Calculated properties

[r2SCAN+rVV10 with independent particles and HSE06's gap] niobium oxide dichloride (NbOCl2) in C2, gap: HSE06, wavelength: 420, thickness: 500: α(420 nm) = 0.81 per μm, theoretical maximum solar cell efficiency for a film 500 nm thick = 13.3 %, high-frequency dielectric constant ε∞ in the independent-particle approximation = 5.17